Simulation summary

LAK run on CoTe [P63/mmc, no. 194], at 2 GPa finished: volume per atom = 18.0 Å3/atom